First-principles data

We ran HISS+SOC on rubidium tantalate (RbTaO₃) (space group Pm3̄m, #221) (on the lattice of KTaO3) and found that its theoretical band gap is 4.12 eV.
When Nb4ZnAlC2 (space group P-6m2) is calculated with DFT-LDA, the theoretical band gap is 0.00 eV.
We ran HSE06 hybrid DFT on Sc₈Zr₂ZnHg (space group I4/mmm, #139) (+2% uniaxial strain along [110], other dimensions held) and found that its theoretical band gap is 0.00 eV.
We ran HSE06 hybrid DFT on ThTlInF₆ (space group P6̄, #174) and found that its theoretical band gap is 3.45 eV.
We ran PBEsol0 on ZnGa2Se2 (space group R-3m) and found that its theoretical band gap is 2.13 eV.
When scandium(III) telluride (Sc₂Te₃) (space group R3̄c, #167) is calculated with TPSSh, the theoretical band gap is 0.99 eV.
We ran DFT-LDA on Mo₄GeSi₇ (space group Pmm2, #25) and found that its theoretical band gap is 0.00 eV.
When gallium nitride (GaN) (+3% biaxial strain in the (10-10) plane) is calculated with HSE06 hybrid DFT, the theoretical band gap is 2.70 eV. In the lab, unstrained GaN (P63mc) shows a band gap of 3.36 eV (300 K, direct).
We ran HSE06 hybrid DFT on Zn₅Se₃STe (space group Cm, #8) (+2% biaxial strain in the (001) plane) and found that its theoretical band gap is 2.03 eV.
We ran HSE06 hybrid DFT on MgHg₂ZnS₄ (space group R3m, #160) and found that its theoretical band gap is 1.55 eV.
We ran DFT-LDA on 2H-copper aluminum oxide (-1.5% uniaxial strain along [1-100]) and found that its theoretical band gap is 2.16 eV.
We ran HSE06 hybrid DFT on ScIr₂Al₃ (space group P6/mmm, #191) (on the lattice of YIr2Al3) and found that its theoretical band gap is 0.00 eV.
When AuGaTe2 (space group I-42d) is calculated with HSE06 hybrid DFT, the theoretical band gap is 0.27 eV.
When NaCsSeO₄ (space group I4̄, #82) is calculated with r2SCAN meta-GGA, the theoretical band gap is 4.61 eV.
When Pt3Rh (space group Cmmm) is calculated with HSE06 hybrid DFT, the theoretical band gap is 0.00 eV.
When Ca₂ZnO₃ (space group Immm, #71) (on the lattice of Sr2ZnO3) is calculated with r2SCAN0, the theoretical band gap is 3.47 eV.